First-principles data

Ba$_{3}$MgO (Pm$\bar{3}$m) by r²SCAN+rVV10 → net magnetization 0.00 μ_B/atom
Ag$_{2}$(PF$_{6}$)F$_{2}$ (P$\bar{3}$m1) by r²SCAN → net magnetization 0.00 μ_B/atom
KAgNpBr6 (P-31c) by r²SCAN+rVV10 → net magnetization 0.33 μ_B/atom
PuSF (P4/nmm) by r²SCAN → net magnetization 1.67 μ_B/atom
RbTl$_{3}$U$_{2}$Se$_{6}$ (C2/m) by r²SCAN+rVV10 → net magnetization 0.00 μ_B/atom
TiMnNi2Ir2Al2 (P-4m2) by r²SCAN → net magnetization 0.60 μ_B/atom
WCrAsO (P4/nmm) by r²SCAN → net magnetization 0.00 μ_B/atom
FrOsF$_{6}$ (R$\bar{3}$) by r²SCAN → net magnetization 0.00 μ_B/atom